r²SCAN gives Mn2Pd9As [P4/mmm, #123] a plasma frequency ω_p of 3.60 eV, a root mean square (RMS) electron velocity on the Fermi surface of 3.27 ×10⁵ m/s, a ρλ of 14.8 ×10⁻¹⁶ Ω m², a lowest plasma frequency ω_p of 3.49 eV, a maximum plasma energy ħω_p of 3.65 eV and a best-axis ρλ of 14.5 ×10⁻¹⁶ Ω m².
r²SCAN gives Mn3CoAs2 [P-4m2, #115] a shear modulus of 48.0 GPa, an E of 123 GPa, a negative ratio of transverse to axial strain of 0.28, a density of 6.94 g cm⁻³, a bulk modulus of 92.4 GPa and an A^U of 0.15.
r²SCAN+rVV10 shifted to the HSE06 gap gives CaBi2O(BO3)2 [Pnma, #62] an E_onset (direct absorption, α = 1/μm) of 4.43 eV, a calculated blueshift of the absorption onset from the bandgap of 0.04 eV, an E_onset (direct absorption, α = 10/μm) of 4.98 eV, an absorption coefficient at 589 nm from direct transitions of 0.00 per μm and a limiting efficiency of a 0.5-micrometre-thick solar cell based on the direct absorption spectrum of 0.0 %.
r²SCAN gives Y2CrIr3 [R-3m] a relative change in magnetic moment per unit volumetric strain, (dM/M)/(dV/V) of 1.49 and a bulk modulus of 173 GPa.